- Rb8Sr6Lu6SnTe7O42 (R-3): r²SCAN, quasi-harmonic to first order mean linear thermal expansion coefficient at 300 K from r2SCAN 8.2 10⁻⁶/K, r2SCAN average linear TEC in the range 300–1000 K 9.5 10⁻⁶/K, mode-averaged Grüneisen parameter at 300 K calculated with the r²SCAN functional 1.43, isochoric temperature derivative of pressure at 300 K from r2SCAN 3.46 MPa/K
- MoLa2O6 (P-3): r²SCAN, quasi-harmonic to first order mean linear thermal expansion coefficient at 300 K from r2SCAN 13.8 10⁻⁶/K, r2SCAN average linear TEC in the range 300–1000 K 14.9 10⁻⁶/K, mode-averaged Grüneisen parameter at 300 K calculated with the r²SCAN functional 2.12, isochoric temperature derivative of pressure at 300 K from r2SCAN 5.50 MPa/K
- Mn2BN (P-6m2): r²SCAN, quasi-harmonic to first order mean linear thermal expansion coefficient at 300 K from r2SCAN 6.2 10⁻⁶/K, r2SCAN average linear TEC in the range 300–1000 K 8.1 10⁻⁶/K, mode-averaged Grüneisen parameter at 300 K calculated with the r²SCAN functional 1.68, isochoric temperature derivative of pressure at 300 K from r2SCAN 6.17 MPa/K
- CuY3Te5 (Cmcm): r²SCAN, quasi-harmonic to first order mean linear thermal expansion coefficient at 300 K from r2SCAN 13.9 10⁻⁶/K, r2SCAN average linear TEC in the range 300–1000 K 14.2 10⁻⁶/K, mode-averaged Grüneisen parameter at 300 K calculated with the r²SCAN functional 1.07, isochoric temperature derivative of pressure at 300 K from r2SCAN 1.31 MPa/K
- Rh4SbTe3 (P6_3/mmc): r²SCAN, quasi-harmonic to first order mean linear thermal expansion coefficient at 300 K from r2SCAN 12.6 10⁻⁶/K, r2SCAN average linear TEC in the range 300–1000 K 13.0 10⁻⁶/K, mode-averaged Grüneisen parameter at 300 K calculated with the r²SCAN functional 2.49, isochoric temperature derivative of pressure at 300 K from r2SCAN 5.12 MPa/K
- OsZr3B4 (Pmmm): r²SCAN, quasi-harmonic to first order mean linear thermal expansion coefficient at 300 K from r2SCAN 5.6 10⁻⁶/K, r2SCAN average linear TEC in the range 300–1000 K 6.9 10⁻⁶/K, mode-averaged Grüneisen parameter at 300 K calculated with the r²SCAN functional 1.54, isochoric temperature derivative of pressure at 300 K from r2SCAN 3.89 MPa/K